DFT results

Task: estimate the rVV10 result for Ga_Sn (site 3 of 4) in TaSn4S7Se3 (P3m1) (1 in every 12 substituted).
Answer: substitutional energy 0.21 eV

Q: What does PBEsol+DMFT give for Va_Mn^0 in NbMnAs (P-62m) (periodic cell with 27 atoms) (remark: not the ground state)?
A: The maximum PM-phase persistent d-shell moment is 2.538 μB and the maximum equal-time d-shell moment is 2.963 μB.